DFT results

Formula & Symmetry & System & Method & Remark & Result \\
\hline
S & P3$_{2}$ & $\mathrm{Co_{S}}$ (site 2 of 2), 1/27 substitution & rVV10 & - & net spin magnetisation per cell 1 Bohr magnetons; highest spin magnetic moment among all atomic sites 0.936 Bohr magnetons \\
W2Cr2CN3 & P-6m2 & Si substituting for C, 1 in 4 & r2SCAN meta-GGA & - & cell length a 2.825 Å; lattice constant c 11.02 Å; doped-site bond distance d$_{avg}$, averaged over the 6 nearest neighbours 2.244 Å; atomic volume change ΔΩ/Ω$_{0}$ 3.323 % \\
PdIr$_{9}$W$_{2}$ & P4/mmm & $\mathrm{Cu_{Pd}}$, 1/4 substitution & r2SCAN meta-GGA & - & energy of substitution -0.11 eV \\
AlCuCo & P3m1 & - & EAM (force field) & doubtful: it relaxed to a cell whose proportions differ from the given one's by over 8% & K$_{0}$ 83 GPa \\
Al$_{3}$InP$_{2}$As$_{2}$ & Amm2 & neutral $\mathrm{v_{Al}}$ (site 1 of 2), 32-atom host supercell & HSE06 hybrid DFT & doubtful: a hybrid seldom loses a moment, so this one has probably kept a false state from its start & calculated maximum gap around the Fermi energy 0.607 eV; calculated gap between the highest occupied and lowest unoccupied levels 0.000 eV; net spin magnetisation per cell 0.000 Bohr magnetons; highest spin magnetic moment among all atomic sites 0.000 Bohr magnetons \\
Al$_{4}$P$_{3}$N & Pm$\bar{3}$m & - & PET-OMAD-S (machine-learned potential) & - & Debye temperature derived from elastic moduli 615.9 K \\
IrV$_{5}$ & Cmmm & (100) surface plane, 4.3 Å slab & DFT (PBEsol) & - & surface energy per unit area 2.99 J/m2 \\
AlNiCo$_{2}$ & R3m & $\mathrm{Zn_{Al}}$ (next to 6 Al and 6 Co), Zn doping level: 12.5% & optPBE-vdW & - & electronic DOS in a window of about ±0.4 eV centered on the Fermi energy 1.048 states/eV per atom; spin polarization near E$_{F}$ -44.34 %; net spin magnetisation per cell 24.14 Bohr magnetons; highest spin magnetic moment among all atomic sites 1.639 Bohr magnetons \\
Ga$_{6}$Fe$_{6}$Mn & Immm & - & DFT (PBEsol) & - & cell length a 4.890 Å; unit-cell parameter b 8.245 Å; lattice constant c 8.463 Å \\
CoVAs & Pnma & (001) surface plane, 13.7 Å slab & DFT (PBEsol) & doubtful & surface energy per unit area 2.29 J/m2 \\
Ag$_{3}$Au$_{2}$ & R$\bar{3}$m & - & r2SCAN meta-GGA & - & electronic DOS in a window of about ±0.2 eV centered on the Fermi energy 0.255 states/eV per atom \\
Nb12Al5SiC6 & P-62m & - & WC & doubtful: it includes the strain energy of another functional's geometry & Nb$_{2}$AlC–Nb$_{2}$SiC mixing energy (P63/mmc endmembers as reference) 5.259 meV atom⁻¹ \\
CoC$_{4}$N$_{2}$H$_{4}$Cl$_{2}$ & Cmmm & ultrathin sheet, 2-layer & HSE06 hybrid DFT & - & calculated energy band gap 2.78 eV \\
Ga$_{2}$Cu$_{2}$SeTe$_{3}$ & C2 & - & r2SCAN meta-GGA & - & cell length a 13.15 Å; unit-cell parameter b 5.934 Å; lattice constant c 5.924 Å \\
SnSr$_{2}$Ba$_{2}$S$_{5}$ & Cm & - & DFT-LDA & - & calculated energy band gap 1.54 eV \\
Al$_{2}$Cu$_{5}$ZnCa$_{4}$ & Amm2 & - & PET-MAD-S 1.6 (machine-learned potential) & - & S-wave velocity of the polycrystalline material 2.511 km/s; Debye temperature derived from elastic moduli 316.1 K \\